DFT results

r²SCAN predicts that B₂NbNi₂ (Cmc2₁) has a field gradient Vzz (Nb) of -2.74 ×10²¹ V/m², a field gradient's asymmetry (Nb) of 0.62, a quadrupole coupling size (Nb) of 21.2 MHz and a highest NQR line (Nb) of 3.42 MHz.
r²SCAN gives Cs₂O₁₂PtU₃ (R3̄m) a volume of 18.0 Å³/atom.
r²SCAN gives ErGa2 (P6/mmm) a permittivity at 633 nm (ε1) of 5.8 and a permittivity at 633 nm (ε2) of 17.
r²SCAN gives Cr₂Si₆W (C222) a volume of 12.3 Å³/atom.